Simulation summary

Compound & Case & Functional & Remark & Activation energy from the adsorbed state [eV] \\
\hline
a-SiO₂ (4.1 OH/nm²) & reaction [C2H3O2]* + Ru(acac)2(CO)2 → [C2H3O2]Ru(acac)2(CO)* + CO (Ru(acac)2(CO)2 = bis(acetylacetonato)dicarbonylruthenium) at a full inhibitor layer of acetic acid (bound by AcOH + OH* → C2H3O2* + H2O; 3.4 per nm²), lateral cell area: 1.45 nm² & rev-vdW-DF2//r2SCAN+rVV10 & not checked against measurements; an unconfirmed saddle; crowded by its periodic images; one patch of a glass that a learned potential made; the slab has a lower form & 2.33 \\